Computed values

1. C4H8CdCl2N8 (P21/c): r2SCAN+rVV10 energy above hull 93 meV/atom, cohesive energy 4.31 eV/atom, density 2.25 g/cm³